We ran PBEsol ΔSCF on r2SCAN geometries on the (Ge$_{\mathrm{Si}}$ + Li$_{\mathrm{i}}$) complex in alpha-quartz SiO$_2$ (charge -1, atom: O with 1 Si at 1.59 Å, 1 Li at 1.92 Å and 1 Ge at 1.94 Å, 1.7 Å from the defect) (remark: such values missed their lab check) and found that its O 1s BE shift vs. pristine crystal is -2.36 eV.